First-principles data

Calculations on Ti(N(CH3)2)2Cp adsorbed on Si-terminated C49-TiSi2(021) (axes a < c < b) with rev-vdW-DF2 (remark: some starts fell apart, so it may be short-lived) yield a carbon–carbon bond length in the adsorbate of 1.42 angstrom.